Calculated properties

Compound & Space group & System & Method & Remark & Result \\
\hline
zinc-blende GaN (110) & F$\bar{4}$3m & 9.5 Å thick film & PET-OMat-S (machine-learned potential) & - & surface energy 1.74 J/m2 \\
Lu$_{8}$Te & P$\bar{6}$2m & $\mathrm{W_{Lu}}$ (13-fold site), 1 out of 24 & r²SCAN & - & substitution energy 2.43 eV \\
TaNbAl$_{6}$ & C2/m & $\mathrm{Hg_{Al}}$ (next to 8 Al, 2 Nb and 2 Ta), 1 out of 36 & PBEsol & - & density of states within about 0.4 eV of the Fermi level 0.190 states/eV per atom \\
cubic SrHfO$_{3}$ & Pm$\bar{3}$m & - & r²SCAN & - & volume 13.8 Å³/atom \\
CuZn (11$\bar{2}$0) & R$\bar{3}$m & 5.3 Å thick film & PBE & - & work function 4.25 eV \\
CsCl-type CoAl (110) & - & 12.0 Å thick film & revPBE & - & density of states within about 0.2 eV of the Fermi level 0.497 states/eV per atom \\
AlVC$_{2}$ (10$\bar{1}$0) & P6$_{3}$mc & 14.2 Å thick film & PBEsol & - & electron affinity 5.15 eV \\
InFe$_{3}$O$_{6}$ & R3 & - & r²SCAN & - & largest spin moment on one atom 4.036 μB \\
YScTaNbO$_{8}$ & P2 & - & PBE & - & formation energy -3.15 eV/atom \\
LiGaCl$_{4}$ & C2/m & ultrathin sheet, number of layers: 2 & PBE+D3(BJ) & - & cleavage energy 0.21 J/m2 \\
Ni$_{3}$Fe (100) & I4/mmm & 7.0 Å thick film & PBEsol & - & mean distance to the nearest neighbour 2.411 Å; distance between the film's outermost nuclei 5.157 Å; shortest distance between two atoms 2.403 Å \\
In$_{2}$BrCl & Pm & - & PET-OMAD-S (machine-learned potential) & - & volume 29.2 Å³/atom \\
SnGeO$_{4}$ (100) & Cmmm & 12.9 Å thick film & HSE06@PBE & - & calculated smallest direct gap 2.391 eV \\
In$_{5}$AlSb$_{6}$ & Pmm2 & neutral $\mathrm{In_{Sb}}$ (site 3 of 4), supercell size: 24 atoms, reference: pure elements & revPBE & doubtful: it includes the strain energy of another functional's geometry & formation energy 1.35 eV \\
EuGe2-type CaSi$_{2}$ (11$\bar{2}$0) & - & 7.8 Å thick film & PBEsol & - & surface energy 0.87 J/m2 \\
Al$_{3}$AsSb$_{2}$ & P3m1 & - & PBE+D3(BJ) & - & calculated smallest direct gap 0.445 eV \\